HSE06 predicts that the Fe_Al defect in w-aluminum nitride (charge +1, spin 2, about C3v symmetry, nucleus: N with 3 Al at 1.90 to 1.94 Å and 1 Fe at 1.91 Å, 1.91 Å from the atom with the most spin, mean of 3 alike) has a principal component of A(¹⁴N) with the smallest absolute value of 2.20 MHz, a nitrogen-14 hyperfine interaction tensor eigenvalue with the middle absolute value of 4.30 MHz, a largest-magnitude principal value of the ¹⁴N hyperfine tensor of 7.08 MHz and a core contribution to A_iso(¹⁴N) of -1.62 MHz.
HSE06 predicts that the Pd_Si defect in β-silicon nitride (charge +1, spin 1/2, about Cs symmetry, nucleus: N with 3 Si at 1.71 to 1.73 Å, 4.39 Å from the atom with the most spin) has a principal component of A(¹⁴N) with the smallest absolute value of 2.68 MHz, a nitrogen-14 hyperfine interaction tensor eigenvalue with the middle absolute value of 2.82 MHz, a largest-magnitude principal value of the ¹⁴N hyperfine tensor of 8.24 MHz and a core contribution to A_iso(¹⁴N) of -1.75 MHz.
HSE06 predicts that an As_N-Fe_Ga pair in alpha-gallium(III) nitride (charge +2, spin 5/2, about Cs symmetry, nucleus: N with 1 Fe at 1.91 Å and 3 Ga at 1.95 to 1.99 Å, 1.91 Å from the atom with the most spin, mean of 2 alike) (remark: a state with opposed spins is lower; not HSE06's ground state) has a principal component of A(¹⁴N) with the smallest absolute value of 2.61 MHz, a nitrogen-14 hyperfine interaction tensor eigenvalue with the middle absolute value of 3.05 MHz, a largest-magnitude principal value of the ¹⁴N hyperfine tensor of 4.48 MHz and a core contribution to A_iso(¹⁴N) of -1.55 MHz.
HSE06 predicts that a V_B-Hᵢ pair in c-boron nitride (charge 0, spin 1, about C3v symmetry, nucleus: N with 4 B at 1.56 to 1.58 Å, 2.45 Å from the atom with the most spin, mean of 3 alike) has a principal component of A(¹⁴N) with the smallest absolute value of 1.57 MHz, a nitrogen-14 hyperfine interaction tensor eigenvalue with the middle absolute value of 1.60 MHz, a largest-magnitude principal value of the ¹⁴N hyperfine tensor of 4.85 MHz and a core contribution to A_iso(¹⁴N) of -0.98 MHz.